DFT results

r²SCAN run on Th at the fcc Ir Σ9 (114)[1-10] symmetric tilt GB, 1.25 nm² per solute atom (remark: this method missed its lab check) finished: min E_seg vs. substitutional solute in bulk Ir (E_seg < 0: segregation favored) = -3.50 eV